First-principles data

## an O vacancy near the interface of nitrided SiO2 on the polar faces of 4H-SiC, 0.6 Å into the amorphous SiO2 from interface 2, the C face, (000-1), of 4H-SiC against nitrided SiO2, at a site bonded to 1 C + 1 Si
HSE results
remark: one site in one model
spin-only total magnetic moment of the supercell, charge state 0: 0.00 μB
minimum C-Si distance across the vacancy (q = 0): 1.96 Å

## Re substitution at W paired with a neighbouring H adatom, free-standing 2D 2H-WSe$_2$
HSE results
remark: the same atoms are lower as another defect; such sites, shapes and spins missed their lab check
M$_{tot}$ (spin only, q = +2): 0.0 μB
separation between the Re atom and its closest neighbour, Se, for q = +2: 2.48 Å
Bader charge on Re (q = +2): 0.66 e
separation between the H atom and its closest neighbour, Se, for q = +2: 1.71 Å
z(H) − z(outer atomic plane), charge state q = +2: 0.15 Å
Bader charge on H (q = +2): -0.07 e

## O_i point defect near the interface of a-HfO$_2$ on a-InGaZn$_4$O$_7$, 0.5 Å into the amorphous InGaZn4O7 from interface 1, bonded to 1 Ga + 1 Hf + 1 O at charge 0, bonded to 1 Ga + 1 Hf + 2 Zn at charge -2
HSE results
remark: one site in one model
spin-only total magnetic moment of the supercell, charge state -1: 1 μB
shortest bond length of the O atom, to Ga, charge state -1: 1.929 Å
atomic charge of O in the intrinsic atomic orbital basis, charge state -1: -0.84 e
maximum Hirshfeld spin moment on a single atom (O), charge state -1: 0.56 μB

## a-SiO$_2$/a-InGaZnO$_4$ interface with a nearby oxygen vacancy, 1.6 Å into the amorphous SiO2 from interface 1, at a site bonded to 2 Si + 1 Zn
HSE results
remark: one site in one model
spin-only total magnetic moment of the supercell, charge state 0: 0.00 μB
minimum Si–Si distance across the vacancy (q = 0): 2.48 Å